Computed values

Task: estimate the r2SCAN molecular dynamics result for the recoil ejection of SiCl from the surface of H-covered Si(111) (one H on each first-layer Si) after incorporating 0.9 HCl units per nm² of surface (single trajectory, recoil energy 9.623 eV, whole SiCl group kicked along the outward surface normal, 3 Si–Si bonds to the surface, group's Si atom 2.24 Å below the topmost atom, 1.15 nm² cell, 0 K).
Answer: force pulling the SiCl fragment back toward the surface at 9.68 fs 3.42 eV/Å, force pulling the SiCl fragment back toward the surface at 20.16 fs 4.83 eV/Å, force pulling the SiCl fragment back toward the surface at 33.91 fs 3.95 eV/Å, force pulling the SiCl fragment back toward the surface at 49.29 fs 2.19 eV/Å, force pulling the SiCl fragment back toward the surface at 69.09 fs 1.85 eV/Å and force pulling the SiCl fragment back toward the surface at 93.29 fs 0.80 eV/Å